AgAl₆ (space group R-3m, no. 166), (11-20) surface plane, 7.2 Å thin film | DFT-LDA (remark: doubtful: it includes the strain energy of another functional's geometry) | surface energy 1.11 J/m²
SrZrPI (space group R3m), (11-20) surface, 6.0 Å film | PET-MAD-S 1.6 (machine-learned potential) | surface energy 0.61 J/m²
Au₂GaSb (space group I-42d, no. 122), (110) surface plane, 6.4 Å thin film | HSE06 hybrid DFT (remark: doubtful: it includes the strain energy of another functional's geometry) | surface energy 0.34 J/m²
Ba2MnO4 (space group I4/mmm), (100) surface, 9.8 Å film | HSE06 hybrid DFT (remark: not the ground state; doubtful: it includes the strain energy of another functional's geometry) | surface energy 0.98 J/m²
CsAuS (space group Cmcm, no. 63), (010) surface plane, 8.4 Å thin film | PET-OMAD-S (machine-learned potential) | surface energy 0.20 J/m²
HfZr₂SiC₄ (space group P3m1, no. 156), (11-20) surface plane, 3.4 Å thin film | DFT (PBEsol) | surface energy 1.30 J/m²
Ta₄Pt₅Zn (space group P4/mmm, no. 123), (101) surface plane, 5.6 Å thin film | HSE06 hybrid DFT (remark: doubtful: it includes the strain energy of another functional's geometry) | surface energy 2.55 J/m²
YPdBi2 (space group P4/nmm), (100) surface, 4.6 Å film | BLYP (remark: doubtful: it includes the strain energy of another functional's geometry) | surface energy 0.25 J/m²
Ta₃MoAs₃P (space group Cm, no. 8), (010) surface plane, 5.0 Å thin film | PET-MAD-S 1.6 (machine-learned potential) | surface energy 2.47 J/m²
Pb₂Sn₂S₃Se (space group P4mm, no. 99), (110) surface plane, 14.7 Å thin film | DFT (PBEsol) | surface energy 0.25 J/m²
BaInP (space group P4/nmm, no. 129), (110) surface plane, 9.6 Å thin film | r²SCAN+SOC | surface energy 0.31 J/m²
Cs₂RbI₃ (space group Immm, no. 71), (100) surface plane, 5.3 Å thin film | HSE12s (remark: doubtful: it includes the strain energy of another functional's geometry) | surface energy 0.13 J/m²